Calculated properties

Within DFT-HSE06, Co7IrGe8 [R3] is found to have an electronic DOS in a window of about ±0.4 eV centered on the Fermi energy of 0.287 states/eV per atom.